LAK + a wind-force scattering model gives the impurity-diffusion jump of one silver atom into a neighboring tungsten vacancy in W (Im-3m) (2.74 Å jump with fractional vector 0.5, 0.5, 0.5) (remark: the same calculation in r2SCAN missed its lab check; its sign is often wrong in transition metals) a wind effective valence times resistivity, K, with the current parallel to the atomic jump (negative sign for a wind force along the electron flow) of -115 μΩ cm.
r2SCAN + a wind-force scattering model gives the exchange of a host Sc atom with a neighboring Sc vacancy in ScAl (Pm-3m) (3.37 Å jump with fractional vector 1, 0, 0) (remark: this method missed its lab check; may depend on the cell's size; the crystal distorts easily, so it may depend on the cell; the calculated sign isn't robust; its sign is often wrong in transition metals) a wind effective valence times resistivity, K, with the current parallel to the atomic jump (negative sign for a wind force along the electron flow) of 12 μΩ cm.